Simulation summary

Ag2MoTe4O12 (C2/c) was studied in DFT (r2SCAN), where its elastic constant (C44) equals 16.3 GPa, its elastic constant (C55) equals 14.4 GPa, its elastic constant (C66) equals 15.2 GPa, its elastic constant (C15) equals -7.4 GPa, its elastic constant (C25) equals -12.0 GPa and its elastic constant (C35) equals 3.4 GPa.
Within DFT (r2SCAN), NbWMo4 (C2/m, #12) is found to have an elastic constant (C11) of 454 GPa, an elastic constant (C12) of 159 GPa, an elastic constant (C13) of 178 GPa, an elastic constant (C22) of 472 GPa, an elastic constant (C23) of 159 GPa and an elastic constant (C33) of 453 GPa.
Within DFT (r2SCAN), Ti8InSb2 (C2/m, #12) is found to have an elastic constant (C46) of 2.5 GPa.
BaP2S6 (C2/c, #15) was studied in r2SCAN+rVV10 (remark: elastically unstable), where its elastic constant (C11) equals 49.2 GPa, its elastic constant (C12) equals 15.3 GPa, its elastic constant (C13) equals 8.4 GPa, its elastic constant (C22) equals 44.1 GPa, its elastic constant (C23) equals 21.4 GPa and its elastic constant (C33) equals 65.1 GPa.